DFT results

Ta on the Si site at the (011) twin boundary in C54 TiSi₂ (one impurity atom per 1.13 nm², a being the shortest cell edge and c the longest) was studied in GGA-PBEsol (remark: not checked against measurements; the fracture surfaces are metastable), where its Δ(2γ_int) per solute atom in the Rice-Wang model, solute at its most stable site on either fracture surface (negative = embrittling) equals -0.71 eV.

a 3-atom Ni cluster on W(110) (lowest form found, unreacted with the surface) was studied in r²SCAN+rVV10 (remark: this method missed its lab check), where its binding energy per atom relative to isolated adatoms (positive = bound) equals 0.19 eV, its detachment energy of one atom to an isolated adatom equals 0.33 eV, its formation energy per atom with respect to bulk metal equals -0.07 eV and its mean adsorption energy per atom relative to free atoms (positive = exothermic) equals 4.92 eV.

an adlayer of CHC on Si-terminated MnP-type RhSi(011) (axes b < a < c) (1.58 nm² cell) was studied in rev-vdW-DF2 (remark: the surface itself rearranges; at best metastable in rev-vdW-DF2), where its work function for an areal density of 12.6 adsorbates per nm² equals 3.45 eV and its q_Bader per adsorbate (average, 12.6 nm⁻²) equals -0.81 e.

Within r²SCAN, an In atom (with a share of the trapped electrons; neighbours O at 2.13, 2.14, 2.34 and 2.39 Å; nearest metal Ga at 2.68 Å; 1.66 Å from the defect) at an O vacancy (charge 0; the missing O was bonded to 1 In and 2 Ga; nearest metals Ga at 1.6 Å, In at 1.7 Å, Ga at 2.4 Å, Zn at 2.6 Å and In at 3.4 Å) in amorphous 3:1:1 indium-gallium-zinc oxide (remark: such values missed their lab check, which had only other elements; a learned potential made the glass; the sign means little, as η is near 1) is found to have a ¹¹⁵In quadrupole coupling C_Q (eQV_zz/h) of 286 MHz and a quadrupolar asymmetry of 0.93.

Within r²SCAN+rVV10, the reaction SiHCl(g) + H* → SiH2Cl* (insertion in a surface bond) at a surface C atom at a step's edge on stepped H-terminated 4H-SiC(0001) surface with bilayer-high steps (2.62 nm² surface cell) (remark: not checked against measurements) is found to have an E_a from the adsorbed state of 1.50 eV, an E_TS − E(separated reactants) of 0.80 eV and a reverse barrier of 2.80 eV.

Within HSE06-D3(BJ)//r²SCAN+rVV10, MoCl5 adsorbed on a full inhibitor layer of acetylacetone (enol) (bound by Hacac + OH* → C5H7O2* + H2O; 3.3 per nm²), less one molecule per cell, on a-HfO₂ (6.7 OH/nm²) (1.19 nm² supercell) (remark: not checked against measurements; its electronic state is in doubt; one patch of a glass that a learned potential made) is found to have a molecular ΔE_ads (negative for binding) of -0.75 eV.

Within HSE06 ΔSCF on r²SCAN+rVV10 geometries, a C atom (in C5HF6O2; bonded to 3 F and C; C-F 1.31 to 1.42 Å, C-C 1.57 Å) of reacted hexafluoroacetylacetone (enol) (split into C5HF6O2 (on Ga and O) and H (on O)) on clean β-Ga₂O₃(010) surface (coverage 0.73 × 10¹⁴ cm⁻²) (remark: its lab check passed, but had no case like this; the surface is metastable, as it has a lower form; other products may be lower; less sure, as electrons probably drifted into a level that the hole pulls down) is found to have a C 1s BE (vs. E_vac of the adsorbate-free surface, one-point calibration to experiment) of 298.49 eV.

Within HSE06//r²SCAN+rVV10, the removal of one surface atom as SiCl2(g) on Si(110) terminated with 1 ML H (one per top Si atom) and loaded with 2.4 HCl/nm² (1.25 nm² surface cell) (remark: not checked against measurements; a rebuilt layer, which a real surface needn't reach; an upper bound) is found to have a lowest removal energy found among the sites, with any ligands supplied by the surface of 1.55 eV.